{"compound": "α-cristobalite SiO₂(101) surface with 4.9 single silanol groups per nm²", "system": "band of the antisymmetric deformation of CH3 bonded to N (12 modes per cell) at the reacting site after the step O-H* + Mo(NMe2)4 → O-Mo(NMe2)3* + HNMe2, 1.6 nm² per periodic cell", "method": "rev-vdW-DF2", "remark": "such values missed their lab check in r2SCAN+rVV10; the product may have lower forms", "harmonic wavenumber (intensity-weighted mean) [cm-1]": 1431}
{"compound": "SiH₃N(CH₃)₂* → SiH₂N(CH₃)₂* + H* on Ni/Si-terminated NiSi(111) with 1.9 Me-amd per nm²", "system": "1.54 nm² cell, Me-amd: N,N'-dimethylacetamidinate", "method": "harmonic transition-state theory on rev-vdW-DF2", "remark": "this method missed its lab check on clean surfaces' barriers; the layer rearranges into a higher form than its reference, and a lower one may exist; the search may have missed a lower arrangement of the layer; may be too fast, as any rise to the separated fragments isn't counted", "log10 of the reaction probability per collision from the gas (300 °C, if the layer doesn't block it)": -0.5}
{"compound": "cation-codoped polar orthorhombic Hf₀.₅Zr₀.₅O₂ containing Si (3.12% of cation sites) and Ce (3.12% of cation sites)", "system": "stress-free, one Hf₁₅Zr₁₅SiCeO₆₄ SQS, homogeneous ferroelectric reversal, oxygen shifting across the cation planes via the Pbcm phase", "method": "HSE06 on r2SCAN+rVV10 geometries", "calculated band gap (at the transition state) [eV]": 3.86}
{"compound": "N dangling bond (backed by two Si) near the interface of Si₃N₄ on the polar faces of GaN", "system": "2.7 Å into the amorphous Si3N4 from interface 1, the Ga face, (0001), of GaN against Si3N4, total charge 0, reaction: N-H + H′2 → N-H′ + HH′", "method": "HSE06 hybrid DFT", "remark": "one path at one site in one model; more than one step, with one saddle converged; only one step of a longer route, starting from an intermediate; not checked against measurements", "forward barrier [eV]": 1.30}
{"compound": "an adatom of Si on free-standing monolayer WSi2N4", "method": "HSE06 hybrid DFT", "remark": "not checked against measurements", "binding energy of the free neutral atom to the sheet (positive if bound) [eV]": 0.51}
{"compound": "solid Ta(iPr-amd)(C5Me5)(NtBu)", "system": "crystallizing as discrete molecules in P212121, with Z = 4 for the primitive cell", "method": "PBE0-D4//rev-vdW-DF2", "remark": "the same calculation in rev-vdW-DF2 missed its lab check on differences between like compounds", "static sublimation energy (no vibrations) [kJ/mol]": 105.7, "sublimation enthalpy at 298 K (estimated as the static energy minus 2RT) [kJ/mol]": 100.7, "D4 dispersion part of the static sublimation energy [kJ/mol]": 124.6}
{"compound": "addition of H⁺ and Br⁻ to neutral [NbO(OH)₃(H₂O)₂] in water to form [NbOBr(OH)₂(H₂O)₂] with elimination of H₂O", "method": "DLPNO-CCSD(T)/CBS//B3LYP-D4 plus ωB97M-V/SMD solvation with no outer waters and a literature proton hydration energy", "remark": "not checked against measurements, and ωB97M-V/SMD's mean absolute error on binding constants is 9.3 log units", "log10 of the equilibrium constant at 25 °C": 6.4}
{"compound": "zircon-type HfSiO₄", "system": "F substituting for O next to La substituting for Hf (F_O–La_Hf), Cs-symmetric defect, net charge 0", "method": "HSE06 at r2SCAN's lattice", "bond length F-Si (at the defect) [Å]": 1.638}
{"compound": "Zn2SnO4 (P4122) with Ga on 3.12% of the Zn sites (7.7×10²⁰ cm⁻³)", "system": "periodic array of neutral dopants, site beside 6 O, at the undoped r2SCAN lattice, site symmetry 2", "method": "r2SCAN meta-GGA", "remark": "not checked against measurements; another form is close in energy, and other methods may prefer it", "mean nearest-neighbor distance of Ga [Å]": 2.020, "shortest nearest-neighbor distance of Ga [Å]": 1.967, "longest nearest-neighbor distance of Ga [Å]": 2.087, "displacement of Ga from the lattice site [Å]": 0.04, "mean nearest-neighbor distance of the replaced atom in the undoped host [Å]": 2.123, "mean linear lattice strain if the cell were freed [%]": 0.090}
{"compound": "antiferrodistortive SrTiO₃", "system": "Tc substituting for Ti (Tc_Ti), charge 0, spin 3/2, about C1 symmetry, nucleus: O with 2 Ti at 1.88 to 2.04 Å and 2 Sr at 2.66 to 2.70 Å, 4.4 Å from the atom with the most spin", "method": "r2SCAN on HSE06 geometries", "remark": "some of the distortion may be the host's own", "quadrupole coupling eQVzz/h of ¹⁷O [MHz]": -0.81, "net spin on the atom (in its Voronoi cell) [electrons]": 0.006}
{"compound": "a single Bi adatom at a B step (with a triangular microfacet) of Pt(111)", "method": "RPBE", "remark": "the same calculation in r2SCAN+rVV10 missed its lab check on barriers; the program warned about an electronic state", "hopping barrier along the step's foot [eV]": 0.493, "barrier for descending the step by a hop, from its upper edge [eV]": 0.527, "Ehrlich-Schwoebel barrier by a hop (descent saddle less terrace saddle) [eV]": 0.348, "barrier for descending the step by exchange, from its upper edge [eV]": 0.669, "Ehrlich-Schwoebel barrier by exchange (descent saddle less terrace saddle) [eV]": 0.490}
{"compound": "Si-H cleavage by NH₂O⁻(aq) in SiF₃-H", "system": "microsolvated by 3 extra waters, 1 mol/L etchant, associative route", "method": "DLPNO-CCSD(T)/CBS//B3LYP-D4 plus ωB97M-V/SMD solvation", "remark": "this method missed its lab check", "Gibbs energy of the reactant complex relative to the separated reactants (25 °C) [kJ/mol]": 37.5, "Gibbs energy of the first intermediate relative to the separated reactants (adduct, 25 °C) [kJ/mol]": -67.6, "Gibbs energy of the second transition state relative to the separated reactants (Si-O forms, 25 °C) [kJ/mol]": -46.9, "Gibbs energy of the second intermediate relative to the separated reactants (adduct, 25 °C) [kJ/mol]": -42.5, "Gibbs energy of the third transition state relative to the separated reactants (H transfer, 25 °C) [kJ/mol]": -38.4, "Gibbs energy of the third intermediate relative to the separated reactants (adduct, 25 °C) [kJ/mol]": -57.6}